Calculated properties

A (001) slab of tetragonal Cs1 Pb2 Rh2 (space group I4/mmm) was studied in GGA-PBE, where its electron work function equals 1.27 eV.

tetragonal In1 Pd7 Po2 (space group I4/mmm) was studied in r2SCAN meta-GGA, where its volume per atom equals 18.2 A^3/atom.

cubic La1 Na1 Po2 (space group Fd3̄m) was studied in r²SCAN+rVV10, where its mass density equals 6.61 g/cc, its formation energy ΔEcp relative to the most competing phases equals -35 meV per atom and its cohesive energy Ec equals 3.94 eV/atom.

the Ba center in 10-nm-thick Ga₂₀In₁₆N₃₆ was studied in VASP (PBE+U), where its defect energy level relative to the valence band maximum equals 1.021 eV, its nonradiative electron capture barrier equals 0.0597 eV, its log₁₀ τ_SRH equals -9.36 s and its internal QE at a drive current density of 1000 A/cm² equals 1.12 %.

orthorhombic sodium trichloromercurate (space group Pnma) was studied in HSE06+D3, where its calculated bandgap energy equals 4.03 eV.

Pt3Pb2 (space group P-3m1) was studied in r²SCAN+rVV10, where its enthalpy of formation equals -0.11 eV/atom.

tetragonal Ge5 Rh4 (space group P4̄c2) was studied in r2SCAN meta-GGA, where its volume per atom equals 16.0 A^3/atom.

wurtzite-kesterite copper zinc silicon sulfide was studied in r2SCAN meta-GGA, where its net magnetization equals 0.00 μB/atom.